amorphous oxide with a metal composition of In:Ga:Zn = 1:4:1, Zn atom (neighbours O at 1.84, 1.85 and 1.98 Å; nearest metal In at 3.07 Å; 3.83 Å from the defect) at an O vacancy (charge +2; the missing O was bonded to 1 In and 2 Ga; nearest metals Ga at 2.1 Å, In at 2.1 Å, Ga at 2.6 Å, Ga at 3.0 Å and In at 3.5 Å)
functional: r2SCAN
remark: such values missed their lab check; a learned potential made the glass
⁶⁷Zn NMR quadrupolar coupling parameter C_Q: 46.9 MHz
quadrupolar asymmetry parameter η_Q: 0.72

amorphous Ga-Zn oxide (Ga:Zn = 1:2), Zn atom (bonded to 4 O at 1.91 to 2.06 Å) (the highest in coupling of 3 such), defect-free, quenched sample 4
functional: r2SCAN with semicore states
remark: such values missed their lab check; a learned potential made the glass
⁶⁷Zn NMR quadrupolar coupling parameter C_Q: 22.0 MHz

non-crystalline Ga-Zn oxide of metal composition Ga:Zn = 1:1, Zn atom (bonded to 4 O at 1.88 to 2.12 Å), defect-free, quenched sample 8
functional: r2SCAN with semicore states
remark: such values missed their lab check; a learned potential made the glass
⁶⁷Zn NMR quadrupolar coupling parameter C_Q: -26.5 MHz

non-crystalline In-Zn oxide of metal composition In:Zn = 1:3, Zn atom (bonded to 4 O; 3.67 Å from the defect) at an O vacancy holding one H (charge +1; as H on metal; the missing O was bonded to 4 Zn; nearest metals Zn at 1.9 Å, Zn at 2.0 Å, Zn at 2.1 Å, Zn at 2.7 Å and Zn at 3.4 Å)
functional: r2SCAN
remark: such values missed their lab check; a learned potential made the glass
⁶⁷Zn NMR quadrupolar coupling parameter C_Q: -13.3 MHz
quadrupolar asymmetry parameter η_Q: 0.52

amorphous InGaZnO4 of low density (5.24 g/cm³), Zn atom (bonded to 4 O; 3.59 Å from the defect) at an O vacancy with one H 2.3 Å away (charge +1; as H on metal; the missing O was bonded to 1 In, 1 Ga and 1 Zn; the metals nearest to the vacant site are In at 2.1 Å, Zn at 2.4 Å, Ga at 3.3 Å, In at 3.5 Å and Zn at 3.7 Å)
functional: LAK on r2SCAN geometries
remark: such values missed their lab check; a learned potential made the glass; includes a lasting rearrangement of the glass
⁶⁷Zn NMR quadrupolar coupling parameter C_Q: -31.3 MHz

non-crystalline In-Zn oxide of metal composition In:Zn = 1:5, Zn atom (bonded to 4 O; 3.88 Å from the defect) at an O vacancy holding two H (charge 0; as two H on metals; the missing O was bonded to 4 Zn; nearest metals Zn at 1.9 Å, Zn at 1.9 Å, Zn at 2.3 Å, Zn at 2.4 Å and Zn at 3.1 Å)
functional: LAK on r2SCAN geometries
remark: such values missed their lab check; a learned potential made the glass
⁶⁷Zn NMR quadrupolar coupling parameter C_Q: 13.9 MHz

amorphous oxide with a metal composition of In:Ga:Zn = 5:1:6, Zn atom (neighbours O at 1.99, 2.06 and 2.07 Å; H at 1.64 Å; nearest metal In at 2.90 Å; 1.64 Å from the defect) at an O vacancy with one H 2.7 Å away (charge -1; as H on metal; the missing O was bonded to 1 In, 1 Ga and 1 Zn; the metals nearest to the vacant site are Ga at 1.6 Å, Zn at 1.7 Å, In at 2.3 Å, Zn at 3.2 Å and Zn at 3.7 Å)
functional: LAK on r2SCAN geometries
remark: such values missed their lab check; a learned potential made the glass; it may ionize in a larger cell; metals trap two of the electrons, and in HSE06 such forms are almost never as stable as charge +1
⁶⁷Zn NMR quadrupolar coupling parameter C_Q: -16.8 MHz
quadrupolar asymmetry parameter η_Q: 0.61

non-crystalline In-Zn oxide of metal composition In:Zn = 1:1, Zn atom (bonded to 4 O; 2.35 Å from the defect) at interstitial H (charge +1; as a hydroxyl; nearest metals Zn at 2.3 Å, Zn at 2.3 Å, Zn at 2.6 Å, Zn at 2.9 Å and In at 3.0 Å)
functional: r2SCAN
remark: such values missed their lab check; a learned potential made the glass
⁶⁷Zn NMR quadrupolar coupling parameter C_Q: 18.6 MHz
quadrupolar asymmetry parameter η_Q: 0.11

amorphous oxide with a metal composition of In:Ga:Zn = 2:1:2, Zn atom (bonded to 4 O; 3.97 Å from the defect) at an O vacancy (charge +2; the missing O was bonded to 1 In, 1 Ga and 1 Zn; nearest metals Zn at 2.7 Å, Zn at 2.7 Å, Ga at 2.8 Å, In at 3.1 Å and Ga at 3.6 Å)
functional: HSE06 on r2SCAN geometries
remark: such values missed their lab check; a learned potential made the glass; includes a lasting rearrangement of the glass
⁶⁷Zn NMR quadrupolar coupling parameter C_Q: -14.0 MHz

non-crystalline In-Zn oxide of metal composition In:Zn = 1:2, Zn atom (bonded to 4 O; 3.71 Å from the defect) at an O vacancy holding one H (charge +1; as H on metal; the missing O was bonded to 4 Zn; nearest metals Zn at 1.9 Å, Zn at 1.9 Å, Zn at 2.0 Å, Zn at 2.5 Å and Zn at 3.5 Å)
functional: LAK on r2SCAN geometries
remark: such values missed their lab check; a learned potential made the glass
⁶⁷Zn NMR quadrupolar coupling parameter C_Q: 17.6 MHz

amorphous oxide with a metal composition of In:Ga:Zn = 1:1:4, Zn atom (bonded to 4 O; 3.72 Å from the defect) at interstitial H (charge -1; as H on metal; nearest metals Zn at 1.7 Å, In at 2.0 Å, Zn at 2.8 Å, In at 3.3 Å and Zn at 3.4 Å)
functional: LAK on r2SCAN geometries
remark: such values missed their lab check; a learned potential made the glass; usually not the lowest form at this charge
⁶⁷Zn NMR quadrupolar coupling parameter C_Q: 48.1 MHz

amorphous In-Ga-Zn oxide (In:Ga:Zn = 1:3:6), Zn atom (bonded to 4 O at 1.93 to 1.98 Å), defect-free, quenched sample 6
functional: LAK on r2SCAN geometries
remark: such values missed their lab check; a learned potential made the glass
⁶⁷Zn NMR quadrupolar coupling parameter C_Q: -15.9 MHz